formula & system & method & remark & result \\
\hline
interstitial Cu in amorphous Ti42Si8N50 & seeded in the largest open-volume sites and relaxed, site-averaged & r²SCAN & this method missed its lab check; a learned potential made the glass; single hops understate the barrier to diffusion & min Em (single hop) 1.09 eV; formation energy of the saddle-point configuration of the lowest-barrier hop, with μ_Cu = E(bulk Cu) 1.78 eV \\
BOC(CF3)(CHC(CF3)(O))* dissociation to B* + hfac* on the (211) facet of rhodium & hfac: hexafluoroacetylacetonate & r2SCAN+rVV10//rev-vdW-DF2 & the same calculation in rev-vdW-DF2 missed its lab check; the barrier may be too low, as DFT didn't follow the whole path; the slab's lower magnetic state isn't used & energy barrier for the surface reaction from the adsorbed initial state 1.53 eV \\
AlH2(CH3)(ads) → AlH(CH3)(ads) + H(ads) on NiAl(110) with mixed Al/Ni termination & - & rev-vdW-DF2 & - & stretched Al-H bond length in the TS geometry (bond breaking) 2.31 Å; absolute value of the transition-state imaginary frequency, frozen slab 291 cm-1; net atomic Bader charges summed over the adsorbate in the transition state 0.31 e \\
association complex formed by WOF4 and Al(CH3)3 in the gas phase before they exchange ligands to yield WO(CH3)F3 and Al(CH3)2F & 2S+1 = 1 & ωB97X-D3(BJ) & - & relative entropy at 298 K and 1 bar (vs. separated reactants) -142.6 J/(mol K); d(O–Al) of the additional bond between the reactants 2.23 Å; Mayer bond index of the additional O–Al bond joining the two reactants 0.21; q_Hirshfeld (first reactant fragment) 0.19 e \\